First-principles data

## V_As near the interface of coherently strained Al0.25Ga0.75As on GaAs(001), 2.1 Å into the Al0.25Ga0.75As from interface 1, at a site bonded to 1 Al + 3 Ga
DFT-HSE06 results
remark: one site in one model; this method missed its lab check
isotropic Al-27 hyperfine coupling of the atom with the most spin (charge state +2): 161.7 MHz

## O vacancy with 2 N in place of 2 O beside it near the interface of Al2O3 on As-terminated In0.5Ga0.5As(001), 1.0 Å into the amorphous Al2O3 from interface 1, the upper As-terminated (001) face of In0.5Ga0.5As against Al2O3
DFT-HSE06 results
remark: one site in one model; this method missed its lab check
isotropic Al-27 hyperfine coupling of the atom with the most spin (charge state -1): 230.1 MHz